First-principles data

[DFT-r2SCAN] Na₂PdAuIn₄ (Amm2): mean atoms-in-molecules (AIM) basin volume for Na = 9.4 Å³, mean atoms-in-molecules (AIM) basin volume for Pd = 25.6 Å³, mean atoms-in-molecules (AIM) basin volume for Au = 29.4 Å³, mean atoms-in-molecules (AIM) basin volume for In = 26.7 Å³
[r2SCAN+rVV10] Y2CoC (Immm): mean atoms-in-molecules (AIM) basin volume for Y = 23.4 Å³, mean atoms-in-molecules (AIM) basin volume for Co = 20.6 Å³, mean atoms-in-molecules (AIM) basin volume for C = 13.6 Å³
[DFT-r2SCAN] CaCu3Pt4O12 (Im-3): mean atoms-in-molecules (AIM) basin volume for Ca = 11.1 Å³, mean atoms-in-molecules (AIM) basin volume for Cu = 9.7 Å³, mean atoms-in-molecules (AIM) basin volume for Pt = 12.2 Å³, mean atoms-in-molecules (AIM) basin volume for O = 10.2 Å³
[r2SCAN+rVV10] TlMnNbTe₃ (P2₁/m): mean atoms-in-molecules (AIM) basin volume for Tl = 30.8 Å³, mean atoms-in-molecules (AIM) basin volume for Mn = 14.5 Å³, mean atoms-in-molecules (AIM) basin volume for Nb = 16.5 Å³, mean atoms-in-molecules (AIM) basin volume for Te = 35.6 Å³
[DFT-r2SCAN] LaTiTeO6 (P312): mean atoms-in-molecules (AIM) basin volume for La = 19.5 Å³, mean atoms-in-molecules (AIM) basin volume for Ti = 7.1 Å³, mean atoms-in-molecules (AIM) basin volume for Te = 10.4 Å³, mean atoms-in-molecules (AIM) basin volume for O = 14.7 Å³
[DFT-r2SCAN] ScMgPt₆ (P4/mmm): mean atoms-in-molecules (AIM) basin volume for Sc = 9.0 Å³, mean atoms-in-molecules (AIM) basin volume for Mg = 5.0 Å³, mean atoms-in-molecules (AIM) basin volume for Pt = 18.3 Å³
[r2SCAN+rVV10] KTe₂F₉ (P-1): mean atoms-in-molecules (AIM) basin volume for K = 18.4 Å³, mean atoms-in-molecules (AIM) basin volume for Te = 15.8 Å³, mean atoms-in-molecules (AIM) basin volume for F = 14.8 Å³
[r2SCAN+rVV10] CoH₄C₆O₃ (P-1): mean atoms-in-molecules (AIM) basin volume for Co = 10.4 Å³, mean atoms-in-molecules (AIM) basin volume for H = 6.3 Å³, mean atoms-in-molecules (AIM) basin volume for C = 10.6 Å³, mean atoms-in-molecules (AIM) basin volume for O = 19.9 Å³
[DFT-r2SCAN] Y₃Pd₂PtSn₃ (P-62m): mean atoms-in-molecules (AIM) basin volume for Y = 15.7 Å³, mean atoms-in-molecules (AIM) basin volume for Pd = 26.1 Å³, mean atoms-in-molecules (AIM) basin volume for Pt = 24.3 Å³, mean atoms-in-molecules (AIM) basin volume for Sn = 24.0 Å³
[r2SCAN+rVV10] K₅BaZrAs₄ (Cc): mean atoms-in-molecules (AIM) basin volume for K = 24.4 Å³, mean atoms-in-molecules (AIM) basin volume for Ba = 31.2 Å³, mean atoms-in-molecules (AIM) basin volume for Zr = 17.2 Å³, mean atoms-in-molecules (AIM) basin volume for As = 51.3 Å³
[r2SCAN+rVV10] LaGaBi₂ (P4/mmm): mean atoms-in-molecules (AIM) basin volume for La = 23.3 Å³, mean atoms-in-molecules (AIM) basin volume for Ga = 24.1 Å³, mean atoms-in-molecules (AIM) basin volume for Bi = 32.5 Å³
[r2SCAN+U] LiSrLa₇Co₂O₁₆ (P1): mean atoms-in-molecules (AIM) basin volume for Li = 2.7 Å³, mean atoms-in-molecules (AIM) basin volume for Sr = 16.2 Å³, mean atoms-in-molecules (AIM) basin volume for La = 17.7 Å³, mean atoms-in-molecules (AIM) basin volume for Co = 6.5 Å³, mean atoms-in-molecules (AIM) basin volume for O = 12.9 Å³